Simulation summary

Task: estimate the transition-state theory with Eckart tunneling on CCSD(T)//ωB97X-D3(BJ) result for the gas-phase oxygen atom transfer reaction IrCl(CO)2 + N2O → IrOCl(CO)2 + N2 (remark: the same calculation in ωB97M-V missed its lab check on rates; part of the path wasn't followed, so the barrier may be higher; needs a change of spin, so may be far slower; strong spin-orbit coupling is left out; a far lower saddle may exist; its basis overbinds saddles with such heavy atoms, so the barrier is probably too low).
Answer: log₁₀ k∞ at 100 °C (singlet PES, k∞ in cm³ molec⁻¹ s⁻¹) -23.7, log₁₀ k∞ at 200 °C (singlet PES, k∞ in cm³ molec⁻¹ s⁻¹) -21.4, log₁₀ k∞ at 300 °C (singlet PES, k∞ in cm³ molec⁻¹ s⁻¹) -19.9 and log₁₀ k∞ at 400 °C (singlet PES, k∞ in cm³ molec⁻¹ s⁻¹) -18.8

Q: What does binary-encounter-Bethe (BEB) theory on G0W0 levels//ωB97X-D3(BJ) give for gaseous ZrHF (name: fluorohydridozirconium) (remark: not checked against measurements)?
A: The total electron-impact ionization cross section at 8 eV is 0.235 Å², the total electron-impact ionization cross section at 10 eV is 0.871 Å², the total electron-impact ionization cross section at 12 eV is 1.68 Å², the total electron-impact ionization cross section at 15 eV is 2.77 Å², the total electron-impact ionization cross section at 20 eV is 4.39 Å² and the total electron-impact ionization cross section at 30 eV is 6.12 Å².

Q: What does PBEsol on rescaled r2SCAN geometries give for a free-standing [110] NW (diameter 0.92 nm) of Nb3Al (triniobium aluminide) (space group Pm-3n, No. 223) (28 atoms per repeat, as Al7Nb21, 300 K, current along the wire) (remark: not checked against measurements; functionals differ widely on its moments)?
A: The Sharvin conductance is 1.28 G₀, the ballistic conductance normalised to cross-sectional area is 0.151 ×10¹⁵ S/m², the ratio of ballistic conductance per cross-sectional area to that of the bulk is 0.152 and the conductivity normalised by its bulk value at the same constant τ is 0.0430.

Q: What does HSE06 on r2SCAN geometries give for an O atom (bonded to 2 Ga and 1 Zn at 1.78 to 1.97 Å) in a-Ga-Zn-O (cation ratio Ga:Zn = 5:1) (defect-free, quenched sample 3) (remark: such values missed their lab check; a learned potential made the glass)?
A: The electric quadrupole coupling constant C_Q of the O-17 nucleus is 5.86 MHz.

Q: What does PBEsol on rescaled r2SCAN geometries give for the V_Si–He complex in TiSi2 (titanium disilicide) (space group Cmcm, No. 63) (the lowest of the inequivalent Si sites, He next to 6 Ti and 6 Si, including the vacancy's formation, He taken from He gas, removed Si referred to the pure element) (remark: not checked against measurements)?
A: The solution energy E_sol excluding zero-point energy is 2.75 eV and the impurity solution energy after r2SCAN zero-point correction is 2.83 eV.

Task: estimate the HSE06 ΔSCF on r2SCAN+rVV10 geometries result for a surface O atom (bonded to 3 Zr, and to Al of the adsorbate; 0.9 Å below the adsorbate-free surface's top heavy atom) beside intact adsorbed AlMe2Cl on monoclinic ZrO2(-111) hydroxylated to 4.5 bridged OH groups/nm² (coverage 0.75 per nm²) (remark: its lab check passed, but had no case like this; partly dissociated, with a bond stretched by over 18%; a bond of the surface opens).
Answer: EB(O 1s) (adsorbate-free surface E_vac = 0, calibrated to one experimental line) 535.01 eV and O 1s core-level shift with respect to the substrate line 0.38 eV

Task: estimate the HSE06 result for the complex formed by Zr on the Hf site and C on the O site (Zr_Hf–C_O) in baddeleyite-type hafnium(IV) oxide (charge +1, spin 1/2, on the O site with 3 Hf at a mean 2.08 Å, about C1 symmetry).
Answer: total carbon spin population 0.71 electrons, total hafnium spin population 0.04 electrons, total oxygen spin population 0.22 electrons and total zirconium spin population 0.03 electrons

Q: What does r2SCAN+rVV10//rev-vdW-DF2 give for MoO2Cl2* dissociation into MoOCl2* and O* on Si-terminated Mo3Si(110) with 7.4 preadsorbed Cl atoms per nm² (1.35 nm² cell) (remark: the same calculation in rev-vdW-DF2 missed its lab check on clean surfaces' barriers; the layer rearranges into a higher form than its reference, and a lower one may exist; any barrier to entering the layer is left out)?
A: The transition-state energy relative to the gas-phase reactant is -0.91 eV.

Q: What does r2SCAN molecular dynamics give for the recoil ejection of Br from the surface of reconstructed amorphous InGaZnO4 with OH, then OH replaced by Br at 0.9 per nm² (kick along the outward normal to the Br atom, which has 1 Br-In bond to the surface and is outermost, 1.16 nm² cell at 0 K, one trajectory after a recoil of 4.526 eV) (remark: a learned potential made the glass)?
A: The peak magnitude of the restoring force acting on the Br recoil is 1.56 eV/Å, the outward normal displacement of Br at peak force is 0.71 angstrom, the emission angle with respect to the normal at the moment the bromine escapes the surface is 15 deg, the lateral translational energy of Br upon detachment from the surface is 0.10 eV, the kinetic energy of the substrate when Br clears the surface is 0.13 eV and the maximum substrate atom displacement at the moment of Br escape is 0.80 angstrom.

Q: What does RPBE//rev-vdW-DF2 give for B-precovered Ir(211) (3.7 B per nm²) with adsorbed BH2 (1.09 nm² cell) (remark: the same calculation in rev-vdW-DF2 missed its lab check on clean surfaces; an adsorbed state may be short-lived)?
A: The formation energy with BH3(g) and H2(g) as reference states is -1.80 eV and the ΔE_ads relative to the clean surface (positive = weaker adsorption) is 0.21 eV.

Q: What does r2SCAN+rVV10 give for a loss peak (mostly the O-H stretch of weakly hydrogen-bonded OH bonded to Si; the higher in wavenumber of 2 such) in the infrared difference spectrum (after less before, reacting groups only, field normal to the surface, 20 cm-1 line width) of the step O-H* + Ru(EtCp)(dmpd) → O-Ru(dmpd)* + EtCpH (dmpd = 2,4-dimethylpentadienyl) on SiO2(101) (α-cristobalite, 4.9 single silanols/nm²) (1.6 nm² cell) (remark: not checked against measurements; the product may have lower forms)?
A: The loss of infrared intensity per cell, expressed as that of a single line of equal height is 8.9 km/mol.

Q: What does HSE06 (partly with r2SCAN force constants) + T-matrix and Boltzmann transport give for S on the O site (S_O) in rutile tin(IV) oxide (neutral, 1e20 defects/cm³, averaged over directions) (remark: the same calculation in r2SCAN missed its lab check)?
A: The LTC at 300 K with the defect modelled solely by its mass difference ΔM is 46.7 W/(m K) and the LTC at 300 K with the defect modelled solely by changes in interatomic force constants is 36.9 W/(m K).

Task: estimate the r2SCAN ΔSCF on HSE06 geometries result for an O atom (bonded to 1 Si at 1.60 Å and 1 Hf at 1.97 Å with an angle of 136°; 2.5 Å from the defect's centre; 0.8 Å into the amorphous SiO2 from the interface) at interstitial H (charge -1; 1.5 Å into the amorphous SiO2 from the interface) in a stack of monoclinic HfO2(001) on amorphous SiO2 (remark: atoms' shifts narrowly missed their lab check; one small model of the interface; atoms move off their sites; includes this model's interface dipole).
Answer: O 1s core-level shift relative to the mean binding energy inside the defect-free monoclinic HfO2 -0.49 eV

Task: estimate the PBEsol result for monoclinic P21/c Hf0.5Zr0.5O2 co-doped with Al (12.5%) and W (6.25%) on the cation sublattice (stress-free, one quasi-random Hf13Zr13Al4W2O64 cell) (remark: not checked against measurements).
Answer: relative energy with respect to the ferroelectric Pca2_1 phase -68.3 meV per formula unit

Task: estimate the r2SCAN+rVV10 result for a vacuum-separated Hf0.5Zr0.5O2 (111) slab containing 8 cation planes and constructed from the nonpolar orthorhombic structure (space group Pbcn) (indexed on a 4.9 × 5.7 × 5.2 Å cell, Hf and Zr in alternate planes, bare) (remark: not checked against measurements; it may have no barrier to the lower form; only metastable).
Answer: diagonal component of the surface stress tensor along the 7.18 Å cell edge (tension positive) 1.91 N/m, surface stress σs perpendicular to the 7.18 Å cell vector (negative if compressive) 1.71 N/m and magnitude of the shear component of the surface stress along the 7.18 Å axis 0.53 N/m

Task: estimate the r2SCAN ΔSCF on r2SCAN+rVV10 geometries result for an O atom (bonded to C; O-C 1.15 Å) of intact adsorbed Mo(CO)6 on bare hexagonal La2O3(0001) (coverage 0.83 per nm²) (remark: its lab check passed, but had no case like this; the substrate's O line converged slowly; a bond of the surface opens; a little less sure, as it converged slowly).
Answer: O 1s core-level shift with respect to the substrate line 4.23 eV and final-state (screening) contribution to the O 1s binding energy shift from the substrate line 0.98 eV

Task: estimate the PW6B95-D3(BJ)//ωB97X-D3(BJ) result for the gas-phase reaction SiH[N(CH3)2]3 + Zn(C2H5)2 → Si(CH2CH3)[N(CH3)2]3 + ZnH(C2H5) (remark: not checked against measurements).
Answer: H(products) − H(reactants) at 298 K -28.6 kJ mol⁻¹

Task: estimate the r2SCAN result for Y on the Ta site (Y_Ta) in Ta2N (tantalum heminitride) (space group P-31m, No. 162).
Answer: QTAIM atomic charge q(Y) 1.48 e, local magnetic moment on Y 0 μB, relaxation volume 6.7 Å^3 and d_min(Y-N) 2.26 angstrom

Q: What does r2SCAN ΔSCF on HSE06 geometries give for a Zr atom (bonded to 7 O at 2.06 to 2.28 Å; 3.3 Å from the defect's centre; 4.9 Å into the amorphous ZrO2 from the other interface) at interstitial H (charge +1; 5.1 Å into the amorphous ZrO2 from the interface) in a stack of amorphous ZrO2/amorphous Al2O3 heterostructure (remark: atoms' shifts narrowly missed their lab check; one small model of the interface; includes a wider rearrangement of the stack)?
A: The Zr 3d chemical shift relative to the same atom in the absence of the defect is 0.06 eV.

Task: estimate the r2SCAN on HSE06 geometries result for Hf on Al's site next to a vacancy of Al in wurtzite AlN (space group P63mc) (charge +1, spin 3/2, about Cs symmetry, nucleus: N with 2 Al at 1.84 Å and 1 Hf at 1.96 Å, 3.27 Å from the atom with the most spin) (remark: the ground state is unsure).
Answer: CQ(¹⁴N) -1.66 MHz and spin-up minus spin-down electron count in the atom's Voronoi cell 0.191 electrons

Q: What does transition-state theory with Eckart tunneling on ωB97M-V//ωB97X-D3(BJ) give for the gas-phase ligand exchange Ir(hfac)(CO)2 + SiH2Cl2 → IrCl(CO)2 + SiH2ClOC(CF3)(CHC(CF3)(O)) (hfac: hexafluoroacetylacetonate) (remark: not checked against measurements)?
A: The decadic logarithm of the fraction of reactive collisions in the infinite-pressure limit at 100 °C is -19.0, the decadic logarithm of the fraction of reactive collisions in the infinite-pressure limit at 200 °C is -16.3, the decadic logarithm of the fraction of reactive collisions in the infinite-pressure limit at 300 °C is -14.5 and the decadic logarithm of the fraction of reactive collisions in the infinite-pressure limit at 400 °C is -13.3.

Q: What does rev-vdW-DF2 give for MoO2F2 adsorbed on Mo(110) with a precoverage of 7.1 CH3 nm⁻² (1.12 nm² cell) (remark: this method missed its lab check on clean surfaces; it may split as it lands)?
A: The ΔE_ads relative to the clean surface (positive = weaker adsorption) is 1.03 eV.

Q: What does r2SCAN+rVV10 give for Si on the Te site (Si_Te) in CdMg3Te4 (space group P-43m, No. 215) (an ordered alloy)?
A: The Bader charge of the Si atom in charge state +4 is 0.29 e, the Bader charge of the Si atom in charge state +2 is 0.07 e, the Bader charge of the Si atom in charge state 0 is -1.15 e, the Bader charge of the Si atom in charge state -1 is -1.55 e and the Bader charge of the Si atom in charge state -2 is -1.91 e.

Task: estimate the PBEsol + non-self-consistent spin-orbit coupling on rescaled r2SCAN geometries result for HfAl3 (space group I4/mmm, No. 139) (D022 structure) (remark: not checked against measurements).
Answer: ballistic conductance per cross-sectional area of the bulk crystal for [1-10] transport at 300 K 0.456 ×10¹⁵ S/m²